First-principles data

crystal, system, theory, remark, dissociation energy D_0 [eV]
the gas-phase dissociation Pd(allyl)(OH)⁺ → Pd(OH)⁺ + allyl, -, ωB97M-V//ωB97X-D3(BJ), "not checked against measurements; unsure, as CCSD(T) disagrees", 3.23
gas-phase dissociation SnMe3(dmp)⁺ (rearranged) → SnMe2(dmp) + CH3⁺, dmp: 3-dimethylaminopropyl, ωB97M-V//ωB97X-D3(BJ), not checked against measurements, 5.56
gas-phase dissociation Ni(allyl)⁺ → Ni⁺ + allyl, -, ωB97M-V//ωB97X-D3(BJ), "not checked against measurements; unsure, as CCSD(T) disagrees", 2.78
gas-phase dissociation GeF4(NMe3)⁺ (in loosely held pieces) → GeF4 + NMe3⁺, -, ωB97M-V//ωB97X-D3(BJ), not checked against measurements, 0.18
gas-phase dissociation ZnMe(CH2SiMe3)⁺ → Zn(CH2SiMe3) + CH3⁺, -, ωB97M-V//ωB97X-D3(BJ), not checked against measurements, 4.48
the gas-phase dissociation Zr(MeCp)2Me(OMe)⁺ → Zr(MeCp)2(OMe) + CH3⁺, -, ωB97M-V//ωB97X-D3(BJ), not checked against measurements, 4.89
Cl loss from SiFCl3⁺ to give SiFCl2⁺ in the gas phase, -, ωB97M-V//ωB97X-D3(BJ), not checked against measurements, 1.29
the gas-phase dissociation GeClBr3⁺ → GeClBr2 + Br⁺, -, ωB97M-V//ωB97X-D3(BJ), not checked against measurements, 4.33
bond cleavage in gaseous AsS2⁻ yielding AsS⁻ and a neutral S atom, -, ωB97M-V//ωB97X-D3(BJ), not checked against measurements, 4.26
gas-phase dissociation LiCp⁺ → Li⁺ + Cp, -, ωB97M-V//ωB97X-D3(BJ), not checked against measurements, 1.46
gas-phase unimolecular decomposition of the RhI(CO)3 cation to the RhI(CO)2 cation and neutral CO, -, ωB97M-V//ωB97X-D3(BJ), not checked against measurements, 1.55
gas-phase dissociation i-C3F7CN⁺ (much stretched) → CF3CFCN⁺ + CF3, parent molecule: heptafluoroisobutyronitrile, ωB97M-V//ωB97X-D3(BJ), not checked against measurements; DFT may falsely share the charge between the ion's pieces, 1.33
breakup of the free negative ion IrO2H⁻ into IrO2 and H⁻ fragments, -, ωB97M-V//ωB97X-D3(BJ), not checked against measurements, 4.66
the gas-phase dissociation Ti(SiH3)Cl3⁺ (rearranged) → Ti(SiH3)Cl2⁺ (rearranged) + Cl, -, ωB97M-V//ωB97X-D3(BJ), "not checked against measurements; unsure, as CCSD(T) disagrees", 4.08
gas-phase unimolecular decomposition of the RuI(CO)2 cation to the RuI(CO) cation and neutral CO, -, ωB97M-V//ωB97X-D3(BJ), not checked against measurements, 1.72
gas-phase dissociation Zn(SiMe3)2⁺ → Zn(SiMe3)⁺ + SiMe3, -, ωB97M-V//ωB97X-D3(BJ), not checked against measurements, 1.75
bond cleavage in gaseous SnHBr2⁻ yielding SnHBr⁻ and a neutral Br atom, -, ωB97M-V//ωB97X-D3(BJ), not checked against measurements, 3.68
the gas-phase dissociation YHEt2⁺ (rearranged) → YHEt + C2H5⁺, -, ωB97M-V//ωB97X-D3(BJ), not checked against measurements, 3.58
gas-phase dissociation BCl3(OMe2)⁺ → BCl3 + Me2O⁺, -, ωB97M-V//ωB97X-D3(BJ), not checked against measurements, 0.44
gas-phase release of a singly charged bromine cation from SiClBr2I⁺ to form SiClBrI, -, ωB97M-V//ωB97X-D3(BJ), not checked against measurements, 5.73
breakup of the free negative ion ReF3⁻ into ReF2 and F⁻ fragments, -, ωB97M-V//ωB97X-D3(BJ), not checked against measurements, 3.37
the gas-phase dissociation SbCl2(NHMe)⁺ → SbCl(NHMe) + Cl⁺, -, ωB97M-V//ωB97X-D3(BJ), not checked against measurements; the ion is at best metastable, 7.83
the gas-phase dissociation ZrOF⁺ → ZrF + O⁺, -, ωB97M-V//ωB97X-D3(BJ), not checked against measurements; a ground state's spin is unsure, 14.21
gas-phase dissociation MoO2Cl2(NMe3)⁻ → MoO2Cl(NMe3)⁻ + Cl, -, ωB97M-V//ωB97X-D3(BJ), not checked against measurements; far from the other functionals; a ground state's spin is unsure, 4.39